We ran r2SCAN meta-GGA on Lu2Sn2O7 (Fd-3m) and found that its mean Bader basin volume V_Bader of Lu is 12.1 Å^3, its mean Bader basin volume V_Bader of Sn is 9.9 Å^3 and its mean Bader basin volume V_Bader of O is 13.2 Å^3.